Calculated properties

compound; space group; theory; result
monoclinic YMnF₅; C2/c; r2SCAN+U; "energy above hull 70 meV/atom; density 3.65 g/cm³"
monoclinic Y₆CSe₂S₃; C2/m; DFT (r2SCAN); "unscreened plasma energy of free electrons 2.88 eV; least unscreened plasma energy over polarisations 1.86 eV; lowest plasmon 2.24 eV; width of clear window above plasmon 0.00 eV; plasmonic quality −ε1/ε2 at 633 nm 0.66; sunlight absorbed by an opaque piece 49 %"
orthorhombic sodium plumbite; Pbcn; DFT (r2SCAN); "electron density of states mass 2.5 m_e; effective density of conduction states at 300 K 9.6e+19 per cm³; distance to the next conduction band 0.00 eV; hole mass 3.4 m_e; hole density of states mass 5.5 m_e; effective density of valence states at 300 K 3.2e+20 per cm³"
SrZrO3; R-3c; r2SCAN + spin-orbit coupling; "valence spin splitting 0.00 meV; valence spin splitting coefficient α 0.00 eV Å; conduction spin splitting 0.00 meV; conduction spin splitting coefficient α 0.00 eV Å"